Computed values

compound & symmetry & case & method & magnetic moment [Bohr magnetons per atom] \\
\hline
EuSnN$_{2}$ & P3m1 & ε$_{biax}$ = -3% in the (10$\bar{1}$0) plane & PBE & 1.64 \\